Calculated properties

* hydroxylated bixbyite In2O3(111), with 3.4 bridging OH per nm², etch step *In + *OH + HF(g) + H2O(g) → *In-F + H2O(g) + H2O(g) (HF turning OH into H2O, with H2O as the proton's relay), 1.78 nm² cell: rev-vdW-DF2//r2SCAN+rVV10 (remark: not checked against measurements; includes a rearrangement after desorption) energy cost of releasing both volatile products from the surface into the gas phase 1.65 eV